When a (010) slab of K₂Dy(CO₃)(PO₄) (space group P2₁/m) is calculated with r2SCAN (remark: perhaps lowered by a distortion), the surface energy is 0.42 J/m2.
We ran HSE06 on Mg4ZnSe5 (space group Cmc21) and found that its theoretical band gap is 3.30 eV.
We ran r2SCAN on Ba2CuOsO6 (space group I4/mmm) and found that its formation energy is -1.95 eV/atom.
When B1 NbC is calculated with the RPA on formation and cohesion (on r2SCAN's orbitals), the formation energy by the RPA is -0.66 eV per atom and the cohesive energy by the RPA is 7.69 eV per atom. Experimentally, it has a formation enthalpy of -140.6 kJ/mol, or -0.7286 eV/atom (fcc, 298 K) and a cohesive energy of 8.16 eV per atom (NaCl type).